B3LYP-D4/C-PCM with 12 explicit outer waters gives aqueous [Cr(HO2)(H2O)5]²⁺ (octahedral, quartet, ligand bound by 1 O, protonated at O; ligand, in any protonation state: peroxide) a mean bond length from Cr to the ligand's O of 1.908 Å, a mean bond length from Cr to water of 2.024 Å, a number of hydrogen bonds donated to the outer waters of 10 and a number of hydrogen bonds accepted from the outer waters of 2.